crystal & symmetry & case & theory & result \\
\hline
Ru2Rh2Co & Immm & - & PET-OMat-S (machine-learned potential) & lowest q = 0 optical phonon frequency ν_opt (minus sign if imaginary) 119.3 1/cm \\
V3W5 intermetallic & Im-3m, No. 229 & - & vdW-DF2 & lowest q = 0 optical phonon frequency ν_opt (minus sign if imaginary) 131.3 1/cm \\
Tl2HSI & P4mm, No. 99 & - & LDA & lowest q = 0 optical phonon frequency ν_opt (minus sign if imaginary) -181.7 1/cm \\
InGa2AlAs4 (indium gallium aluminum arsenide) & Pmm2, No. 25 & under biaxial strain of -1.6% in the (001) plane & HSE06 & lowest q = 0 optical phonon frequency ν_opt (minus sign if imaginary) 56.49 1/cm \\
HfSeTe & P3m1, No. 156 & +3.6% axial strain in the [11-20] direction & rVV10 & lowest q = 0 optical phonon frequency ν_opt (minus sign if imaginary) 16.74 1/cm \\
ZnAg6Al & P-6m2 & - & PBEsol & lowest q = 0 optical phonon frequency ν_opt (minus sign if imaginary) 40.97 1/cm; e-ph resistivity at room temperature (I ∥ ab) 6.973 μΩ cm; 300 K lattice-scattering resistivity along c 4.801 μΩ cm; electron-phonon coupling strength λ 0.292; electron mean free path at room temperature 18.31 nm \\
D03 Fe3Ga & Fm-3m & +2.25% shear strain between [001] and [110] & SevenNet-l3i5 (machine-learned potential) & lowest q = 0 optical phonon frequency ν_opt (minus sign if imaginary) 144.7 1/cm \\
LiPr2O3H & Immm, No. 71 & - & MACE-MPA-0 (machine-learned potential) & lowest q = 0 optical phonon frequency ν_opt (minus sign if imaginary) 95.00 1/cm \\
In2SnS5 (indium tin sulfide) & P1, No. 1 & - & PBEsol & lowest q = 0 optical phonon frequency ν_opt (minus sign if imaginary) 39.83 1/cm; average ε_∞ 5.945; n_∞ (orientational average) 2.438 \\
FrBe2BO3F2 & R32, No. 155 & - & BEEF-vdW & lowest q = 0 optical phonon frequency ν_opt (minus sign if imaginary) 59.89 1/cm \\
MoSnS4 (molybdenum tin sulfide) & I-4, No. 82 & - & PBEsol & lowest q = 0 optical phonon frequency ν_opt (minus sign if imaginary) 18.18 1/cm \\
In2C (indium carbide) & P63/mmc, No. 194 & - & PET-MAD-S 1.6 (machine-learned potential) & lowest q = 0 optical phonon frequency ν_opt (minus sign if imaginary) 35.76 1/cm \\
TaNO & C2/m, No. 12 & - & PBEsol & lowest q = 0 optical phonon frequency ν_opt (minus sign if imaginary) 68.23 1/cm \\
Ir5Si & Cmmm & on the lattice of Co5Si & r²SCAN & lowest q = 0 optical phonon frequency ν_opt (minus sign if imaginary) 169.4 1/cm \\
Hf3S5Se & R3, No. 146 & - & HSE06+D3(BJ) & lowest q = 0 optical phonon frequency ν_opt (minus sign if imaginary) 58.95 1/cm \\
NaGaAs & C2/m & -1% biaxial strain in the (001) plane & r²SCAN & lowest q = 0 optical phonon frequency ν_opt (minus sign if imaginary) 83.18 1/cm \\